Computed values

1. α-cristobalite SiO2(101) with 4.9 single silanols per nm², band of the O-H stretch of weakly hydrogen-bonded OH bonded to Si (the lower in wavenumber of 2 such; 2 modes per cell) at the reacting site before the step O-H* + SiMe3(NMe2) → O-SiMe3* + HNMe2, 1.6 nm² cell: PBEsol (remark: not checked against measurements) IR intensity per cell with the field normal to the surface 29 km/mol